Computed values

PBEsol run on GdPdGe [P-62m] finished: volume = 19.2 Å³/atom
MACE-MPA-0 (machine-learned potential) run on SnCd₅Se₅Te [P2/m], 3 GPa finished: volume = 23.9 Å³/atom
PBEsol run on ScTaCo4Ga2 [P-6m2] finished: volume = 13.4 Å³/atom
HSE06+D3 run on Xe [Fm-3m], fcc (A1) input geometry finished: volume = 72.4 Å³/atom
PBEsol run on RbCd4Bi3 [P4/mmm] finished: volume = 31.6 Å³/atom
WC run on ScGeIO₆ [P312] (remark: doubtful: it relaxed to a cell whose proportions differ from the given one's by over 8%) finished: volume = 11.5 Å³/atom
r²SCAN+rVV10 run on ZnMn₂TiO₆ [R3], +1.5% equibiaxial strain in (0001) finished: volume = 10.2 Å³/atom
r2SCAN run on Cd₅Hg₂STe₆ [Cm] finished: volume = 33.8 Å³/atom
LDA run on bromoform (CHBr₃) [P6₃] finished: volume = 21.3 Å³/atom
PBEsol run on YScO₃ [Pnma], -3% uniaxial strain parallel to [001] finished: volume = 12.0 Å³/atom
PET-OMat-S (machine-learned potential) run on W₂MoSi₂ [P4/mbm] finished: volume = 14.6 Å³/atom
r2SCAN run on Sr₃MnFeO₇ [Cmcm] (remark: not the ground state) finished: volume = 12.3 Å³/atom
PET-MAD-S 1.6 (machine-learned potential) run on Fr₂AsOF₅ [I4mm], 6 GPa finished: volume = 17.8 Å³/atom
LDA run on AuCuF₆ [R-3] finished: volume = 12.6 Å³/atom
PBEsol run on MgZn₅SeTe₅ [P3m1] finished: volume = 27.7 Å³/atom
PBEsol run on vacancy-ordered double perovskite Rb₂TeBr₆ finished: volume = 34.1 Å³/atom
r2SCAN run on ZnIn4As4S [R3m] finished: volume = 26.9 Å³/atom
PBEsol run on Hg₂Zn₅Te₇ [I-4m2] finished: volume = 29.7 Å³/atom
r²SCAN+rVV10 run on Al2B5N4P3 [R3m] finished: volume = 9.7 Å³/atom
HSE06 run on Ga₄Al₃As₇ [R3], 6 GPa finished: volume = 21.3 Å³/atom
r2SCAN run on Sc₃AlN₄ [P2/m], +0.75% equibiaxial strain in (100) finished: volume = 10.9 Å³/atom
r²SCAN+rVV10 run on SrPbOSe₂ [Pnma] finished: volume = 23.9 Å³/atom
HSE06 run on Hf₄N₃ [C2/m], -2% equibiaxial strain in (001) finished: volume = 12.9 Å³/atom
MACE-MPA-0 (machine-learned potential) run on Ga₂AlB₂As₅ [Cm], -1% equibiaxial strain in (010) finished: volume = 19.2 Å³/atom